[hybrid DFT (HSE06)] CsRbOsO4 (space group I-4, No. 82): calculated widest gap near the Fermi level = 2.740 eV, calculated gap between filled and empty levels = 2.740 eV
[PET-OMat-S (machine-learned potential)] Cu2Sn3Pb (space group Pn-3m): bulk modulus = 59 GPa
[MACE-MPA-0+D3(BJ) (machine-learned potential)] SrCa5Ga4P8 (space group C2): formation energy = -0.91 eV per atom
[hybrid DFT (HSE06)] T′-La2CuO4 (space group I4/mmm), Mo substituting for La, 1 in 10 (remark: doubtful: the result may have an error that comes from the set-up or the analysis): largest spin moment on one atom = 0.579 μB